First-principles data

Within r²SCAN+SOC, the (100) surface plane of beta-MoB [Cmcm] (t_film = 4.7 Å) (remark: doubtful: it includes the strain energy of another functional's geometry) is found to have a surface energy σ of 3.87 J/m2. The (101) surface of BaScSi [P4/nmm] (8.0 Å film) was studied in PET-OMat-S (machine-learned potential), where its surface energy σ equals 0.69 J/m2. The (100) surface plane of tetragonal ZrCoPt2 [I4/mmm] (t_film = 3.9 Å) was studied in PBEsol, where its surface energy σ equals 2.41 J/m2. Within HISS, the (100) surface of Sc4Bi2O [I4/mmm] (10.7 Å film) (remark: doubtful: it includes the strain energy of another functional's geometry) is found to have a surface energy σ of 0.90 J/m2.